- a rearranged form of bare β-Ga2O3(010), after adsorbing 2.9 HF per nm², 1.37 nm² cell: r2SCAN+rVV10 (remark: a rebuilt layer, which a real surface needn't reach; from a provisional projection) average O-Ga back-bond ICOHP before surface modification (bonds that stay intact, surface O that receives 1 added H) -6.64 eV, final-state average ICOHP of the unbroken back bonds to Ga of surface O atoms having 1 added H neighbours -5.06 eV